Calculated properties

When GeHfO8SiZr (space group P2, no. 3) (2:2 superlattice) is calculated with r2SCAN meta-GGA (remark: doubtful), the electron effective mass is 2.91 m_e. We ran PET-OMat-S (machine-learned potential) on As2Ga4PSb (space group Pm, no. 6) (1:1 superlattice) and found that its shear modulus (Hill average) is 36.54 GPa and its Young's modulus (Hill average) is 90.41 GPa. When CNZr2 (space group P-6m2, no. 187) (2:2 superlattice) is calculated with PET-OMAD-S (machine-learned potential), the volume is 12.2 Å³/atom. When NbS2Se2W (space group P3m1, no. 156) (4:4 superlattice) is calculated with PBE+D3(BJ), the formation energy is -0.87 eV/atom. We ran SevenNet-0 (machine-learned potential) on CuHgLi2Sb2 (space group P3m1, no. 156) (4:4 superlattice) and found that its volume is 21.5 Å³/atom. When an atomically thin sheet of tantalum(IV) sulfide (TaS2) (parallel bilayer, S-on-S stacking) is calculated with DFT-LDA, the work function is 5.34 eV. In the lab, AgInTe2 (I-42d) shows a density of 6.12 g/cm³ (chalcopyrite, X-ray) and a = 6.42, c = 12.59 Å (chalcopyrite, 298 K). We ran r2SCAN meta-GGA on AgInTe2 (space group I-42d) and found that its density is 5.818 g/cm³, its mean distance to the nearest neighbour is 2.803 Å, its lattice constant a is 6.520 Å, its lattice constant c is 12.84 Å and its mean distance from In to its 4 nearest neighbours is 2.820 Å. When a sheet of Bi2Se2Te is calculated with PBE0@PBE, the calculated smallest direct gap is 2.537 eV.